ωB97M-V//ωB97X-D3(BJ) run on the gas-phase dissociation SiFClBr⁻ → SiFCl⁻ + Br (remark: not checked against measurements) finished: dissociation energy at 0 K = 4.17 eV
ωB97M-V//ωB97X-D3(BJ) run on gas-phase dissociation SiH3(CH2Ph)⁺ → SiH3⁺ + CH2Ph (remark: not checked against measurements) finished: dissociation energy at 0 K = 2.91 eV
ωB97M-V//ωB97X-D3(BJ) run on BH₃⁺ formation via neutral loss of PH₃ from BH₃(PH₃)⁺ in the gas phase (remark: not checked against measurements) finished: dissociation energy at 0 K = 3.27 eV
ωB97M-V//ωB97X-D3(BJ) run on gas-phase fragmentation of the TaOF⁻ anion to TaO⁻ and atomic fluorine (remark: not checked against measurements) finished: dissociation energy at 0 K = 6.78 eV
ωB97M-V//ωB97X-D3(BJ) run on unimolecular decomposition MoSF₃⁻ → F⁻ + MoSF₂ in vacuum (remark: not checked against measurements) finished: dissociation energy at 0 K = 3.93 eV
ωB97M-V//ωB97X-D3(BJ) run on gas-phase F-loss channel [SiOFBr]⁺ → [SiOBr]⁺ + F (remark: not checked against measurements) finished: dissociation energy at 0 K = 4.24 eV
ωB97M-V//ωB97X-D3(BJ) run on Sn(OH)⁺ formation via neutral loss of OH from Sn(OH)₂⁺ in the gas phase (remark: not checked against measurements) finished: dissociation energy at 0 K = 1.29 eV
ωB97M-V//ωB97X-D3(BJ) run on ReOCl₂ + Cl⁺ dissociation channel of isolated ReOCl₃⁺ (remark: not checked against measurements) finished: dissociation energy at 0 K = 6.98 eV
ωB97M-V//ωB97X-D3(BJ) run on gas-phase dissociation GaMe2I⁻ → GaMeI⁻ + CH3 (remark: not checked against measurements) finished: dissociation energy at 0 K = 1.65 eV
ωB97M-V//ωB97X-D3(BJ) run on gas-phase dissociation HfCp2(OMe)2⁻ → HfCp2(OMe) + OCH3⁻ (remark: not checked against measurements; more diffuse functions might bind the anion more; the ion is at best metastable) finished: dissociation energy at 0 K = 2.42 eV
ωB97M-V//ωB97X-D3(BJ) run on reaction PH⁺(g) → P⁺(g) + H(g) (remark: not checked against measurements) finished: dissociation energy at 0 K = 3.39 eV
ωB97M-V//ωB97X-D3(BJ) run on unimolecular decomposition AsClBr⁻ → Br⁻ + AsCl in vacuum (remark: not checked against measurements; a ground state's spin is unsure) finished: dissociation energy at 0 K = 1.15 eV
ωB97M-V//ωB97X-D3(BJ) run on the gas-phase dissociation RuF3(OH)⁺ → RuF2(OH)⁺ + F (remark: not checked against measurements) finished: dissociation energy at 0 K = 2.57 eV
ωB97M-V//ωB97X-D3(BJ) run on gas-phase dissociation PH(NHMe)2⁺ → PH(NHMe) + NHMe⁺ (rearranged) (remark: not checked against measurements) finished: dissociation energy at 0 K = 1.41 eV
ωB97M-V//ωB97X-D3(BJ) run on gas-phase dissociation tBuCHO⁺ → tBu + HCO⁺, parent molecule: 2,2-dimethylpropanal (remark: not checked against measurements) finished: dissociation energy at 0 K = 2.24 eV
ωB97M-V//ωB97X-D3(BJ) run on gas-phase Br-loss channel [SiFBr₂I]⁺ → [SiFBrI]⁺ + Br (remark: not checked against measurements) finished: dissociation energy at 0 K = 1.64 eV